DFT results

At the rev-vdW-DF2//r2SCAN+rVV10 level, the etch step (*O)3SiH + HF(g) + H2O(g) → (*O)2SiHF + *OH + H2O(g) (HF breaking the Si-O back bond, with H2O as the proton's relay) on α-cristobalite SiO2(101) at 4.9 Si-H groups/nm² (1.63 nm² cell) (remark: r2SCAN+rVV10 missed its lab check on barriers) shows a ΔE‡ relative to the adsorbed reactants of 0.78 eV, an E(TS) − E(separated reactants) of 0.02 eV and a backward barrier from the surface-bound products of 0.37 eV.